Simulation summary

According to r2SCAN+rVV10, TiNb2WSe8 [Pmm2] has a formation energy of -0.9 eV per atom.

According to r2SCAN+rVV10, I [I4/mmm] has a density of states within about 0.2 eV of the Fermi level of 0.449 states/eV per atom.

According to WC, CrFe3 [P4/mmm] has a volume of 11 Å³ per atom.

At the PBEsol level, MnRuPt2Ni2 [P2/m] shows a density of states within about 0.4 eV of the Fermi level of 1.320 states/eV per atom and a largest spin moment on one atom of 2.861 μB.